Calculated properties

When an O atom (bonded to 1 In and 3 Ga; 3.67 Å from the defect) at interstitial H (charge -1; as a hydroxyl; nearest metals Ga at 2.4 Å, Zn at 2.5 Å, Zn at 2.9 Å, Zn at 2.9 Å and Ga at 3.1 Å) in amorphous InGaZnO4 (cooled at 3 K/ps) is calculated with r²SCAN (remark: such values missed their lab check; a learned potential made the glass; metals trap two of the electrons, and in HSE06 such forms are almost never as stable as charge +1), the oxygen-17 quadrupolar coupling C_Q is -3.29 MHz and the quadrupolar asymmetry parameter η$_{Q}$ is 0.87.